According to r2SCAN+rVV10, polar Pca2₁ HfO₂ with cation-site fractions of 9.38% Sc and 9.38% V (at zero stress, single quasirandom Hf₂₆Sc₃V₃O₆₄ supercell without domain walls, tensor axes: 1 long axis, 3 along P (P = 0 in fluorite)) (remark: not checked against measurements; functionals disagree widely) has an effective d33,f of a film clamped by its substrate, along c of -5.58 pm/V.
At the DFT-PBEsol level, polar Pca2₁ ZrO₂ containing Y on 12.5% of cation sites together with compensating O-site vacancies on 3.12% of O sites ((001) layer strained biaxially by 0%, random alloy modelled by a single Zr₂₈Y₄O₆₂ SQS, no domain walls, long axis as 1 and polarization direction as 3, fluorite taken as the nonpolar reference) (remark: not checked against measurements; a more distorted form of the stress-free polar phase is lower) shows a piezoelectric charge constant d33,f of a clamped film, perpendicular to the film plane of -2.67 pm/V.
At the DFT-PBEsol level, ZrO₂ (Pca2₁) doped with Sn at 6.25% of the cation sublattice ((001) layer strained biaxially by 0%, random alloy modelled by a single Zr₃₀Sn₂O₆₄ SQS, no domain walls, long axis as 1 and polarization direction as 3, fluorite taken as the nonpolar reference) (remark: not checked against measurements) shows a piezoelectric charge constant d33,f of a clamped film, perpendicular to the film plane of -5.34 pm/V.
At the DFT (LDA) level, polar orthorhombic (Pca21) HfO2 with Y on 12.5% of the cation sites and compensating vacancies on 3.12% of the O sites ((111) film at -2% biaxial strain, one quasi-random Hf28Y4O62 cell, single domain, axis 1 the long one and 3 along the polarization as counted from fluorite) (remark: not checked against measurements) shows a piezoelectric charge constant d33,f of a clamped film, perpendicular to the film plane of -1.73 pm/V.
According to r2SCAN+rVV10, polar Pca2₁ HfO₂ with cation-site fractions of 6.25% Sc and 6.25% V (at zero stress, single quasirandom Hf₂₈Sc₂V₂O₆₄ supercell without domain walls, tensor axes: 1 long axis, 3 along P (P = 0 in fluorite)) (remark: not checked against measurements) has an effective d33,f of a film clamped by its substrate, along c of -6.80 pm/V.